r2SCAN+D3(BJ) run on Fe1 Ni1 Se1 (No. 164) finished: density of states within about 0.2 eV of the Fermi energy = 0.561 states/eV per atom, electron spin polarization in an energy window around EF = 4.03 %, maximum atom-resolved spin moment = 2.944 μB
HSE run on Al5 Co1 Ni1 Ru3 (No. 99) finished: density of states within about 0.2 eV of the Fermi energy = 0.289 states/eV per atom